First-principles data

## Al3Rh2IrRu3Ti3 [Imm2, No. 44]
r2SCAN results
highest Gamma-point phonon wavenumber of the calculated cell: 370.2 cm-1
mixing enthalpy with respect to F-43m TiRuRhAl and F-43m TiRuIrAl: 0.507 meV atom⁻¹

## Sn3Si2C [Cm, No. 8]
PET-OMAD-S (machine-learned potential) results
highest Gamma-point phonon wavenumber of the calculated cell: 763.3 cm-1

## Ca2TeBr2 [C2/m, No. 12]
optB88-vdW results
highest Gamma-point phonon wavenumber of the calculated cell: 236.4 cm-1

## Li2RbKI4 [Amm2, No. 38]
PET-MAD-S 1.6 (machine-learned potential) results
highest Gamma-point phonon wavenumber of the calculated cell: 311.0 cm-1

## rocksalt GaN
r2SCAN results
highest Gamma-point phonon wavenumber of the calculated cell: 600.6 cm-1

## CrRb2F5 [P4/mmm, No. 123], +4.5% biaxial strain in the (001) plane
HSE06 results
highest Gamma-point phonon wavenumber of the calculated cell: 617.9 cm-1
highest spin magnetic moment among all atomic sites: 2.570 μ_B
strain energy Es: 9.891 meV atom⁻¹
average in-plane stress (tensile positive): 1.671 GPa

## Al4GaPN4 [P1, No. 1]
r2SCAN results
highest Gamma-point phonon wavenumber of the calculated cell: 684.2 cm-1
mixing enthalpy with respect to I-4 GaAl4P5 and I-4 GaAl4N5: 151.9 meV atom⁻¹

## rhombohedral YOF
r2SCAN results
highest Gamma-point phonon wavenumber of the calculated cell: 570.5 cm-1

## GaRh2Zr [Immm, No. 71]
PET-MAD-S 1.6 (machine-learned potential) results
highest Gamma-point phonon wavenumber of the calculated cell: 223.2 cm-1

## V2O5 [P-1, No. 2], at 6 GPa
SevenNet-0 (machine-learned potential) results
highest Gamma-point phonon wavenumber of the calculated cell: 886.3 cm-1

## In6Sb2Se3S [Amm2, No. 38]
PET-OMAD-S (machine-learned potential) results
highest Gamma-point phonon wavenumber of the calculated cell: 203.4 cm-1

## Ba2SrCaSe4 [Cmmm]
PBEsol0+SOC results
highest Gamma-point phonon wavenumber of the calculated cell: 177.1 cm-1
mixing enthalpy with respect to Cmmm Ba3CaSe4 and Cmmm Sr3CaSe4: 33.45 meV atom⁻¹

## RuIr3 [Pm-3m]
MACE-MPA-0 (machine-learned potential) results
highest Gamma-point phonon wavenumber of the calculated cell: 205.1 cm-1

## SnMgO3 [Amm2, No. 38]
MACE-MPA-0 (machine-learned potential) results
highest Gamma-point phonon wavenumber of the calculated cell: 698.4 cm-1

## HgBr2 [Cmc2_1, No. 36]
rVV10 results
highest Gamma-point phonon wavenumber of the calculated cell: 212.7 cm-1

## MnS [Cmc2_1, No. 36]
r2SCAN results
highest Gamma-point phonon wavenumber of the calculated cell: 313.0 cm-1
highest spin magnetic moment among all atomic sites: 4.277 μ_B
measured: MnS (α, Fm-3m): ordered moment 5 μB (for Mn, 4.2 K)

## AlInSe4 [C2/m]
optPBE-vdW results
highest Gamma-point phonon wavenumber of the calculated cell: 314.9 cm-1

## In2ZnCu2Se2S3 [Cm, No. 8]
r2SCAN results
highest Gamma-point phonon wavenumber of the calculated cell: 331.0 cm-1
mixing enthalpy with respect to Cm Cu2ZnIn2S5 and Cm Cu2ZnIn2Se5: 3.438 meV atom⁻¹

## HgPb3STe3 [Pm, No. 6]
PET-OMAD-S (machine-learned potential) results
highest Gamma-point phonon wavenumber of the calculated cell: 208.7 cm-1